Simulation summary

Formula & Symmetry & Case & Theory & Remark & Result \\
\hline
tetragonal Ba3CaTa4Ir4 & I4mm, no. 107 & - & DFT-PBEsol & - & atomic volume 25.5 A^3/atom \\
monoclinic AcLaTl2Te3Se & C2/m, no. 12 & -0.5% (001) biaxial strain & DFT-PBEsol & - & average electron effective mass 0.65 m0 \\
trigonal Cd3Ga3Si2SbO14 & P321, no. 150 & - & WC & - & hole effective mass (harmonic mean over directions) 2.855 m0 \\
delafossite copper indium oxide & - & sheared by +3.38% between the [0001] and [11-20] axes & DFT-PBEsol & - & average electron effective mass 0.50 m0 \\
tetragonal Y2NiO4 & I4/mmm, no. 139 & cell parameters taken from La2NiO4 & GAM & - & total magnetic moment per atom 0.00 Bohr magnetons per atom \\
Ag2Zn5Al & Pbam & +2% biaxial strain in the (010) plane & r2SCAN-L & - & DOS within ~0.4 eV of EF 0.295 states/eV per atom \\
MgCdHg2Se4 & P3m1 & P3m1 order with 40% unlike pairs & DFT-HSE06 & - & atomic volume 28.6 A^3/atom \\
rhombohedral Co3Ni4 & R3, no. 146 & - & WC & - & DOS within ~0.2 eV of EF 1.117 states/eV per atom; spin polarization ratio near the Fermi energy -71.78 %; maximum site-projected spin moment 1.642 μ_B \\
AuAgSn4 & I-4m2 & - & DFT-PBEsol & - & atomic volume 23.5 A^3/atom \\
monoclinic La4IrO7 & C2/m, no. 12 & at 2 GPa & MS-B86bl & - & DOS within ~0.4 eV of EF 0.229 states/eV per atom \\
CsMg4SbBi2 & P4/mmm & - & DFT-PBEsol & without LO-TO splitting & top zone-centre optical mode 263 1/cm \\
cubic CoAu3 & Pm-3m, no. 221 & cell parameters taken from CoPt3 & EAM (force field) & - & compression modulus 279 GPa \\
orthorhombic RuAl2 & Fddd, no. 70 & - & AM05 & - & atomic volume 13.7 A^3/atom \\
cubic IrRuZnGa & F-43m, no. 216 & - & DFT-PBEsol & - & atomic volume 13.4 A^3/atom \\
trigonal Fe2Pd & P-3m1, no. 164 & - & HSE12 & - & calculated band-gap energy 0.00 eV \\
cubic CrNi2In & Pm-3m, no. 221 & - & DFT-PBEsol & - & ρ 8.925 g/cm^3; average nearest-neighbor distance 2.466 Å; cell length a 5.958 Å; average of the 8 shortest interatomic distances from the In site 2.705 Å \\